Calculated properties

With r2SCAN meta-GGA, we obtain for Hf₄NiPd (space group #124) a perceptual lightness L* of 81, an a* value of -1, a CIELAB yellow-blue coordinate b* of 9 and a metric chroma C*ab of 9.
Calculations on NPtTi₃ (space group #167) with r2SCAN meta-GGA yield a perceptual lightness L* of 75, an a* value of -1, a CIELAB yellow-blue coordinate b* of 3 and a metric chroma C*ab of 3.
Calculations on CaYAu6 (space group C2/m) with r2SCAN meta-GGA yield a perceptual lightness L* of 84, an a* value of 4, a CIELAB yellow-blue coordinate b* of 18 and a metric chroma C*ab of 19.
Calculations on TiW2 (space group Fmmm) with r2SCAN meta-GGA yield a perceptual lightness L* of 78, an a* value of 2, a CIELAB yellow-blue coordinate b* of 3 and a metric chroma C*ab of 4.
Calculations on Au₅Cu₅Pd₂ (space group #12) with r2SCAN meta-GGA yield a perceptual lightness L* of 83, an a* value of 1, a CIELAB yellow-blue coordinate b* of 6 and a metric chroma C*ab of 6.
Calculations on CLaNi (space group #2) with r2SCAN meta-GGA yield a perceptual lightness L* of 73, an a* value of -1, a CIELAB yellow-blue coordinate b* of 4 and a metric chroma C*ab of 4.
Calculations on Mg2RhPt (space group P4/mmm) with r2SCAN meta-GGA yield a perceptual lightness L* of 86, an a* value of -2, a CIELAB yellow-blue coordinate b* of 9 and a metric chroma C*ab of 9.
With r2SCAN meta-GGA, we obtain for Ba2Ga5Sn3 (space group P-4m2) a perceptual lightness L* of 83, an a* value of -1, a CIELAB yellow-blue coordinate b* of 0.00 and a metric chroma C*ab of 1.